formula, symmetry, system, functional, remark, result
Ag2ZnSiO4, Pc, "As substituting for O (site 1 of 4), 1 in 16", HLE16, -, M_tot per cell 1 μ_B; maximum spin magnetic moment on a single atom 0.332 μ_B
Co2RhNb8Sb4, I-42m, "neutral Co-site vacancy (V_{Co}), supercell size: 30 atoms", GGA-PBEsol, -, density of states N(E) averaged over approximately EF ± 0.4 eV 0.781 states/eV per atom
LaSrPSe, R3m, "neutral Sr self-interstitial (Sr_{i}), supercell size: 28 atoms, reference: pure elements", DFT-LDA, doubtful: it includes the strain energy of another functional's geometry, defect formation energy 2.08 eV
Al5IrFe4(110) surface, P4/mmm, slab thickness = 4.1 Å, GGA-PBEsol, -, E_surf 2.10 J m⁻²
GeSbTe3, R3m, -, r²SCAN, -, calculated band gap Eg 0.00 eV
RuLi2Br6, P-31m, "freestanding sheet, layer count 1", r²SCAN+D3(BJ), "doubtful: the run may have ended in a false, metastable or unconverged electronic or spin state", E_vac − EF 6.47 eV
Cu2LaSb2S2O4, Fmmm, "Mn dopant on a Cu site (Mn_{Cu}), 1 in every 6 substituted", rVV10, -, substitutional energy -1.19 eV
ordered Sr2Si0.75Ge0.25O4, P1, -, rigid-ion Morse (force field), -, "shear modulus (VRH average) 34.89 GPa; Hill-averaged Young's modulus 90.14 GPa; highest phonon frequency at q = 0 for the cell used in the calculation 895.4 cm⁻¹; mixing enthalpy with respect to P21/c Sr2SiO4 and P21/c Sr2GeO4 2.291 meV per atom; Poisson's ratio (Voigt–Reuss–Hill average) 0.292; speed of sound (longitudinal, polycrystalline) 5.170 km/s"